formula & symmetry & functional & average volume per atom [Å³/atom] \\
\hline
Mg3(O2)4 & No. 166 & r2SCAN+rVV10 & 10.7 \\